Computed values

| Compound | Space group | System | Functional | Result |
|---|---|---|---|---|
| HfSSe | #15 | - | r2SCAN+D3(BJ) | volume 23.7 Å³/atom |
| Pt6WZn | #123 | neutral tungsten monovacancy (VW), 32-atom simulation cell, with respect to the elemental phases | PET-OMat-S (machine-learned potential) | formation energy 1.11 eV |